Calculations on a H–C defect pair (Hᵢ–Cᵢ) in 4H-silicon carbide (4H polytype, charge 0, spin 1/2, about Cs symmetry, nucleus: Si with 4 C at 1.77 to 1.89 Å, 1.77 Å from the atom with the most spin) with PBEsol on HSE06 geometries yield a ∫(ρ↑ − ρ↓) dV over the atom's Voronoi cell of 0.012 electrons.
Calculations on Ru(cyclo[CH₂CHCHCHCHCH])(C₆H₆) on Ru(10-15) with rev-vdW-DF2 yield a net atoms-in-molecules (AIM) charge of the adsorbate of -0.73 e, a change in work function due to adsorption of one adsorbate per 1.69 nm² of -0.79 eV and a highest unscaled harmonic adsorbate frequency ω_max of 3061 1/cm.
With r2SCAN meta-GGA, we obtain for an interstitial B atom (Bᵢ) in monoclinic hafnium dioxide (P2₁/c) (charge +3, C1 symmetry, local vibrational mode: the 3rd highest of 3, mostly of atoms other than the defect's B) (remark: its lab check passed, but had no case like this; the structure may be metastable in r2SCAN; may lie within the host's longitudinal optical band) a harmonic wavenumber ν̃ of 859 1/cm, a mode wavenumber in the harmonic approximation (defect B as B-10 rather than B-11) of 861 1/cm and a harmonic LVM frequency with one ¹⁶O located 1.49 Å from the defect B replaced by ¹⁸O of 840 1/cm.
Calculations on the gas-phase reaction Ga(NEt2)3 + HF → GaF(NEt2)2 + HNEt2 with transition-state theory on r2SCAN-D4//PBE0-D3(BJ) (remark: not checked against measurements; the reactants first form a complex; the barrier from the reactants' complex may be much higher) yield a log10 of the reaction frequency per molecule (s⁻¹) in 100 Pa of co-reactant at 400 °C of 6.7.
With r2SCAN+rVV10, we obtain for a lone Ru adatom on two epitaxial Ag monolayers strained to the in-plane lattice of the underlying W(110) (remark: the added element's arrangement is assumed) a shortest adatom–Ag bond length at the saddle point of the hop with the lowest activation energy of 2.63 Å, a Δz from the clean surface's topmost atom, at the saddle point of the hop with the lowest activation energy of 2.07 Å, a Bader charge at the saddle point of the lowest-barrier hop of 0.13 e and an abs(ms) of the adatom from Hirshfeld partitioning, saddle point of the lowest-barrier hop of 2.87 μB.
Calculations on ilmenite-structured PrAlO₃ (stress-free) with DFT-LDA (remark: not checked against measurements; the ilmenite-type cell's phonons weren't tested) yield a total energy with respect to the perovskite phase of 1573.2 meV per formula unit.
With ωB97M-V/SMD//B3LYP-D4, we obtain for the third transition state in the aqueous cleavage of the Si-N bond of Si(NHSiH3)(NH2)2-NH2 (a cluster model of silicon nitride) by water (3 further explicit waters, in pure water, associative path; at this point: H transfer) a WBI of the Si–N bond to the leaving group of 0.38, a partial charge on the central Si from IAO population analysis of 1.73 e and a leaving N atom charge (IAO) of -0.76 e.
With DD-r2SCAN, we obtain for Ga on N's site in wurtzite GaN (P63mc) (net spin 1 μB at charge +3 and 2 μB at charge +2, in a metastable form at charge +2) (remark: one charge is never the lowest (negative U); one vibration describes it poorly; such barriers missed their lab check, and real ones can be far lower) an electron capture barrier from Marcus theory (initial charge state +3) of 0.39 eV.
With ωB97M-V//ωB97X-D3(BJ), we obtain for the gas-phase dissociation ScI2⁺ → ScI⁺ + I (remark: not checked against measurements; unsure, as CCSD(T) disagrees) a dissociation energy D_0 of 2.79 eV.
Calculations on an O atom (neighbours Ga at 1.87 Å (which has 4 O), Ga at 1.88 Å (4 O), In at 2.20 Å (6 O)) in InGaZnO₄ (amorphous, quench rate = 270 K/ps) (defect-free, quenched sample 2, 1 eV broadening, energy scale calibrated to ZnO's measured peak) with r2SCAN with a full core hole (remark: not checked against measurements; a learned potential made the glass) yield an O K-edge absorption intensity at the top of peak 1 of 2 (as a cross section) of 1.13 Mb and a X-ray absorption cross-section σ at the 2nd of 2 O K-edge peaks of 0.98 Mb.
With r2SCAN+rVV10, we obtain for perovskite SrTiO3 with 1 Ga for Ti and 1 interstitial H in 8 formula units (lowest arrangement found, stress-free, space group Pm) (remark: not checked against measurements; its symmetry isn't settled) an average bond length dav of Sr of 2.730 Å, a minimum Sr bond distance d_min of 2.573 Å, an effective CN of Sr atoms of 11.2, a largest deviation of Sr from its ideal lattice site of 0.13 Å, an average bond length dav of Ti of 1.948 Å and a minimum Ti bond distance d_min of 1.808 Å.
With ωB97M-V/SMD//B3LYP-D4, we obtain for the third intermediate in the aqueous cleavage of the Si-O bond of Si(OSiH3)F2-OSiH3 (a cluster model of SiO2) by water (helped by H2PO4⁻) (3 further explicit waters, etchant at 1 mol/L, associative path; at this point: adduct) a WBI of the Si–O bond to the leaving group of 0.38, a partial charge on the central Si from IAO population analysis of 1.97 e and a leaving O atom charge (IAO) of -0.86 e.
Calculations on gaseous InMe(AsH3) (name: (arsine)(methyl)indium) with ωB97M-V without VV10//ωB97X-D3(BJ) yield a magnitude of the dipole moment of 1.29 D.
With rev-vdW-DF2, we obtain for gold atom replacing selenium in a free-standing 1T-PtSe₂ monolayer (remark: depends on the cell's size; a lower bound, as the guest's own compounds aren't counted; not checked against measurements) a formation energy at q = 0 under platinum-rich conditions with face-centered cubic gold as the Au source of 1.52 eV and a formation energy at q = 0 under selenium-rich conditions with face-centered cubic gold as the Au source of 1.96 eV.
With PBE0-D3(BJ)//ωB97X-D3(BJ), we obtain for the gas-phase dissociative electron attachment e⁻ + ZnEt(NEt2) → ZnEt⁻ + NEt2 (remark: not checked against measurements) a thermochemical threshold at 0 K of 2.15 eV.
Calculations on the gas-phase ion-pair formation e⁻ + SiF3(NHMe) → SiF3⁻ + NHMe⁺ (rearranged) + e⁻ with CCSD(T)//ωB97X-D3(BJ) (remark: not checked against measurements) yield a thermochemical threshold at 0 K of 8.42 eV.
Calculations on perovskite (SrTiO₃)_8 containing 2 substitutional Ca at Sr positions (one quasi-random cell, stress-free, space group Pmm2, pseudocubic axes a ≤ b ≤ c, single domain at 0 K and fixed strain) with DFT-LDA (remark: the same calculation in r2SCAN+rVV10 missed its lab check; the perovskite cell's tilts and polarity may come from its cation order; the cell is polar, so this may be a frozen ferroelectric's response; omits the quantum motion that keeps real SrTiO3 non-polar) yield a ⟨εs⟩ of 244, a static dielectric constant ε0 in the a direction of 311, a total (electronic + ionic) dielectric constant along b of 278 and a c-axis static dielectric constant of 143.
Calculations on CCC* → C2* + C* on Al/Sc-terminated Al₃Sc(111) with harmonic transition-state theory on rev-vdW-DF2 (remark: this method missed its lab check on barriers; an adsorbed atom has sunk below the surface; the surface itself rearranges) yield a lg(k_rev/s⁻¹) at 300 °C, site-normalised, unit coverages of -0.4.
With HSE06 on r2SCAN geometries, we obtain for a Ga atom (neighbours O at 1.87, 1.88, 1.88 and 1.88 Å; H at 1.92 Å; nearest metal Zn at 3.02 Å; 1.92 Å from the defect) at interstitial H (charge 0; as H on metal; nearest metals Zn at 1.7 Å, Ga at 1.9 Å, In at 2.9 Å, Ga at 3.1 Å and In at 3.1 Å) in non-crystalline In–Ga–Zn oxide with [In]:[Ga]:[Zn] = 2:2:1 (remark: a learned potential made the glass; the structure isn't a minimum in HSE06; this form is never the stable one in HSE06) a s-orbital spin population in the atom's PAW sphere of -0.007 electrons, a p-orbital spin population in the atom's PAW sphere of -0.003 electrons and a d contribution to the atomic spin moment inside the PAW sphere of 0.013 electrons.
Calculations on gaseous ZnMe(SMe) (name: (methanethiolato)(methyl)zinc) with ωB97X-D3(BJ) yield a ZPE of 2.038 eV.
Calculations on Y on W's site in 2H-WS2 (P63/mmc) with HSE06 hybrid DFT (remark: not checked against measurements) yield a (-/2-) thermodynamic transition level above the valence band edge of 0.96 eV and a (-/2-) thermodynamic transition level below the conduction band edge of 0.63 eV.
With r2SCAN meta-GGA, we obtain for an O atom (bonded to 2 Ga and 1 Zn; 3.72 Å from the defect) at an O vacancy (charge +2; the missing O was bonded to 4 Zn; nearest metals Zn at 2.3 Å, Zn at 2.7 Å, Zn at 2.8 Å, Zn at 3.4 Å and Zn at 3.7 Å) in amorphous Ga-Zn-O with Ga:Zn = 1:5 (remark: such values missed their lab check; a learned potential made the glass) a C_Q(¹⁷O) of 5.21 MHz and a quadrupolar asymmetry parameter ηQ of 0.81.
With ωB97M-V//ωB97X-D3(BJ), we obtain for gaseous Si(CH2SiMe3)F3 (name: trifluoro(trimethylsilylmethyl)silane) an energy change on structural relaxation of the cation after vertical ionization of -1.07 eV.
With r2SCAN-D4//ωB97X-D3(BJ), we obtain for the gas-phase dissociative electron attachment e⁻ + InMe(NEt2) → In(NEt2)⁻ + CH3 (remark: not checked against measurements) a thermochemical threshold at 0 K of 0.48 eV.